First-principles data

crystal, symmetry, method, result
tin sulfide (Sn3S4), "C2/m, no. 12", r2SCAN+rVV10, dNN(Sn–S) 2.56 Å
Ga2Se5, C2/m, HSE06+SOC, intrinsic electrical conductivity divided by the relaxation time at 900 K 0.00014 ×10¹⁸ per Ω m s